First-principles data

[r2SCAN+rVV10] Mg3AgSb3 (space group #166): volume = 25.0 Å^3/atom
[r2SCAN meta-GGA] Ba3FeWN5 (space group #62): volume = 18.4 Å^3/atom
[r2SCAN meta-GGA] ZrMnAu2 (space group #129): volume = 18.1 Å^3/atom
[r2SCAN+rVV10] ScMoSbO6 (space group #18): volume = 13.3 Å^3/atom
[r2SCAN+rVV10] K2Ge2Te3 (space group #198): volume = 34.2 Å^3/atom
[r2SCAN+rVV10] Bi2B9S9 (space group #2): volume = 17.2 Å^3/atom
[r2SCAN+U] Mg4Ni2MnO8 (space group #59): volume = 9.7 Å^3/atom
[r2SCAN+rVV10] Ni4RuTa3Te4 (space group P2/m): volume = 19.1 Å^3/atom
[r2SCAN+rVV10] NbNi2As3 (space group #194): volume = 15.3 Å^3/atom
[r2SCAN meta-GGA] Zn3WO6 (space group #5): volume = 11.5 Å^3/atom
[r2SCAN meta-GGA] Pt48B25N20 (space group #81): volume = 11.1 Å^3/atom
[r2SCAN+U] KFe2Ge4O11(OH) (space group #2): volume = 10.8 Å^3/atom
[r2SCAN+rVV10] SnGe2Sb (space group #12): volume = 25.8 Å^3/atom
[r2SCAN meta-GGA] SrCaAgF5 (space group #59): volume = 14.6 Å^3/atom
[r2SCAN+rVV10] FePdSnGeS4 (space group #2): volume = 20.2 Å^3/atom
[r2SCAN meta-GGA] SrScZrN3 (space group #11): volume = 13.5 Å^3/atom